{"compound": "BaPdAg2", "space_group": "R-3m", "method": "PET-MAD-S 1.6 (machine-learned potential)", "lowest optical phonon at the zone centre (negative if imaginary) [cm⁻¹]": 44.79}
{"compound": "Hf₂CN₄", "space_group": "P-3m1", "method": "r²SCAN", "lowest optical phonon at the zone centre (negative if imaginary) [cm⁻¹]": 116.2}